A-type La2O3, C_{O} defect, Wyckoff 1a site, coordinated by 6 La and 6 O, mean neighbour distance 2.94 Å by r2SCAN with HSE06 band edges (remark: r2SCAN misplaces the host's 4f levels; an unsure finite-size correction; the host's gap may be too narrow) => trap level E_t − E_v (4+/6+) 2.06 eV, trap depth E_c − E_t (4+/6+) 3.22 eV
neutral complex [NiF3(H2O)3] in water, six-coordinate octahedral, total spin 1/2 by B3LYP-D4/C-PCM with no outer waters => highest vibrational wavenumber in the harmonic approximation 3813 cm⁻¹
monoclinic (P21/c) Hf0.5Zr0.5O2 with Gd on 12.5% of the cation sites and Nb on 12.5% of the cation sites, stress-free, one quasi-random Hf12Zr12Gd4Nb4O64 cell by r2SCAN+rVV10 => density (ρ) 7.785 g/cm3, effective polar phonon wavenumber 329 cm⁻¹
aqueous oxidation of the Si-C bond of SiF3-CH3 (a cluster model of a low-k organosilicate) by HO2⁻, 3 more waters included explicitly, 1 mol dm⁻³ etchant, oxidation proceeds stepwise by ωB97M-V/SMD//B3LYP-D4 (remark: this method missed its lab check; the change with temperature is unreliable; B3LYP-D4 and ωB97M-V disagree, so the saddle may be misplaced; probably too high, as this functional overestimates saddles with a long O-O bond) => Gibbs free energy of activation ΔG‡ at 80 °C for the greatest climb from the reactants or any previously reached minimum (whether or not on the path) 133.2 kJ mol⁻¹, log10 of the per-bond transition state theory rate in s⁻¹ at 80 °C in 1 M etchant -6.8
substitutional nitrogen (N_O) with additional hydrogen near the a-HfO2/a-InGaZn4O7 heterointerface, 6.7 angstroms inside the InGaZn4O7 (amorphous) from interface 1 by DFT (r2SCAN) (remark: one site in one model; includes a wider rearrangement of the stack; the passivant doesn't stay bonded at the defect; its depth differs with its charge; not checked against measurements) => H binding energy at fixed charge state q = +3 (free-atom reference, positive = bound) 4.12 eV, H binding energy at fixed charge state q = +2 (free-atom reference, positive = bound) 3.79 eV, energy released on binding a free H atom, with the Fermi level at the valence-band maximum of amorphous InGaZn4O7 4.43 eV
bixbyite In2O3, Na_{In} defect, q = -1, S = 1/2, 6-fold coordinated In site with a mean O–In distance of 2.18 Å, approximate C1 symmetry by PBEsol on HSE06 geometries (remark: this charge is never the stable one) => summed spin population Σρ(In) -0.02 electrons, summed spin population Σρ(Na) 0.00 electrons, summed spin population Σρ(O) 1.01 electrons
gas-phase dissociative ionization e⁻ + InF3(OMe2) → InF3⁺ + Me2O + 2 e⁻ by ωB97M-V//ωB97X-D3(BJ) (remark: not checked against measurements) => minimum energy thermochemically required for the reaction at 0 K 14.13 eV
Hf0.5Zr0.5O2 with the antipolar Pbca structure, in-plane lattice fixed to the polar phase's (111) plane at +3% biaxial strain, most stable orientation of this phase, one Hf16Zr16O64 special quasirandom structure by HSE06 on r2SCAN+rVV10 geometries (remark: not checked against measurements) => offset of the highest occupied level from that of the polar Pca2_1 film, aligned at the anions -0.04 eV, conduction-band-minimum shift from the polar Pca21 film's value, anion-aligned -0.26 eV
a single Al adatom on bare Si(100), with buckled dimers (p(2×2)) by DFT (PBEsol) (remark: the same calculation in r2SCAN+rVV10 missed its lab check on metal adatoms) => ΔE_ads from the free atom (negative = exothermic) -3.363 eV
amorphous silicon nitride with 20 at.% incorporated H (SiN:H, simulated as Si44N62H26), reaction Si-H + H2O → Si-OH + H2 of one molecule with one Si-H bond, one representative site, reacting bond 1.48 Å, attacked Si coordinated by H (1.48 Å) and 3 N (1.73, 1.74, 1.81 Å), leaving H by 1 Si by r2SCAN on r2SCAN+rVV10 geometries (remark: barely checked against measurements; the glass is a bond-switching model; probably about 0.2 eV too low, to judge by coupled cluster on molecules) => saddle-point energy (isolated molecule + pristine glass taken as zero) 1.88 eV, energy barrier relative to the most stable pre-reaction complex at the bond 2.35 eV
gaseous ZrCl3(NMe2), name: trichloro(dimethylamido)zirconium by r2SCAN-D4//ωB97X-D3(BJ) (remark: not checked against measurements; a structure keeps a stray imaginary mode) => adiabatic ionization energy (AIE) 8.33 eV
the gas-phase reaction Si(OCH3)3(CH2CH2CH3) + Si(OH)3(Si(OH)3) → Si(OCH3)2(Si(OH)3)(CH2CH2CH3) + Si(OH)3(OCH3), second reactant: a molecular model of an oxygen vacancy, which is an Si-Si bond; surface modeled: silica by ωB97X-D3(BJ) => bond length r(Si–O) (reactant 1, reacting bond) 1.64 Å, Mayer bond order of the reacting Si-O bond in the first reactant 1.21, Hirshfeld stockholder charge of the first reactant's silicon atom 0.51 e, reacting Si–Si bond distance in reactant 2 2.32 Å, MBO of the reacting Si–Si bond in reactant 2 0.88, Hirshfeld atomic charge of Si at the reaction center in reactant 2 0.42 e